Simulation summary

Crystal, Symmetry, Case, Method, Remark, Result
CaSi, Cmcm, Ca-Si divacancy, RPBE, the same calculation in r2SCAN missed its lab check on diffusion in compounds; uses lower magnetic states in which it wasn't relaxed, effective defect formation energy in the stoichiometric compound at 300 °C 1.88 eV
the Al adatom on Al-terminated L12 Al3Zr(110), -, "ideal cut, lowest-energy termination", DFT-PBEsol, not checked against measurements, "effective formation energy E_f,eff at T = 300 °C, referenced to the stoichiometric bulk 0.47 eV"